Simulation summary

According to PBEsol, PbCuAsS4 (I-4, #82) (I-4-type order, 33% pairs of dissimilar atoms) has a volume per atom of 22.2 Å³/atom. Measurements on LiBC4N4 (P-43m) find a = 5.476 Å (cubic) and a density of 1.228 g/cm³ (cubic, calculated from X-ray cell). According to PBEsol, LiBC4N4 (P-43m) has a unit-cell parameter a of 5.498 Å, a density of 1.218 g cm⁻³ and an average nearest-neighbor distance of 1.289 Å.